[PET-OMat-S (machine-learned potential)] Ir3Cu4Al3 (P2/m): G_VRH = 58.82 GPa, modulus of elasticity (Hill average) = 156.2 GPa, Poisson's ratio (Hill) = 0.328, longitudinal acoustic velocity (polycrystalline average) = 4.605 km/s, transverse sound velocity vt of the polycrystalline aggregate = 2.332 km/s, elastic-constant Debye temperature TD = 322.9 K
[r²SCAN] BaPdP(100) (No. 109), 10.9 Å thick: average nearest-neighbor distance = 2.678 angstrom, film thickness measured between the outermost atomic centers = 9.169 angstrom, minimum distance between any two atoms = 2.351 angstrom
[GGA-PBEsol] ordered Hf0.75Zr0.25O2 (No. 121), Sc dopant on a Zr site, substitution level 1/5: energy of substitution = 2.62 eV
[HISS] La3FeAl3Si2 (P-62m), (10-10) surface, 18.3 Å film (remark: doubtful: it includes the strain energy of another functional's geometry): surface energy σ = 1.13 J/m²
[r²SCAN] ThNp3O4Se4 (No. 107): highest spin moment of any atom = 3.189 μ_B
[GGA-PBEsol] A15 Cr3Ir: DOS near EF (about ±0.4 eV) = 1.365 states/eV per atom
[HISS+SOC] LiZrRhPb(110) (No. 216), 6.9 Å thick: E_vac − E_CBM = 3.09 eV
[HSE06] Zr2Al2Si2C5 (No. 166), O dopant on a C site (4-fold site), substitution level 1/15: DOS near EF (about ±0.4 eV) = 0.122 states/eV per atom
[GGA-PBEsol] FeCo3Al2 (No. 123), Cu dopant on a Co site (8-fold site), substitution level 1/12 (remark: doubtful: the average over energy may be far from the value at the Fermi level itself, and can even change the other way): DOS near EF (about ±0.4 eV) = 0.528 states/eV per atom, spin polarization near the Fermi level = -18.72 %
[GGA-PBEsol] TiTa2Ge2 (No. 127): elastic constant C33 = 301.7 GPa, elastic constant C44 = 136.7 GPa, Poisson's ratio (Hill) = 0.256, longitudinal acoustic velocity (polycrystalline average) = 5.404 km/s, transverse sound velocity vt of the polycrystalline aggregate = 3.096 km/s, elastic-constant Debye temperature TD = 406.5 K
[GGA-PBEsol] TiNbMo (P3m1): mean atomic volume = 16.2 Å^3/atom
[r2SCAN0] V2O5 (No. 14), N dopant on an O site (site 3 of 3), dopant: N, 5%: calculated HOMO-LUMO energy gap ΔEHL = 3.460 eV, net spin magnetic moment per cell = 1 μ_B, highest spin moment of any atom = 0.693 μ_B
[HSE06] Zr2TiGeO8 (No. 82), Ga dopant on a Ge site, substitution level 1/4 (remark: doubtful: a hybrid seldom loses a moment, so this one has probably kept a false state from its start): calculated largest spacing between adjacent energy levels near the Fermi level = 4.735 eV, calculated HOMO-LUMO energy gap ΔEHL = 0.000 eV, net spin magnetic moment per cell = 0.000 μ_B, highest spin moment of any atom = 0.000 μ_B
[r²SCAN] SrBiO3, (11-20) slab, thickness ≈ 12 Å, indices referred to the ordered cell, S substituted for the outermost O: E_vac − E_CBM = 5.15 eV
[LDA] La6In2C (No. 225), neutral In interstitial, 36-atom supercell: DOS near EF (about ±0.4 eV) = 0.947 states/eV per atom
[HSE06] SrFeCoSi2 (No. 119): DOS near EF (about ±0.2 eV) = 0.400 states/eV per atom